Computed values

ordered HgSe0.75S0.25 in P-43m, #215; hybrid DFT (HSE06) (remark: doubtful: it includes the strain energy of another functional's geometry); energy of mixing ΔE_mix (reference states: HgS and HgSe, both in space group F-43m): 4.775 meV per atom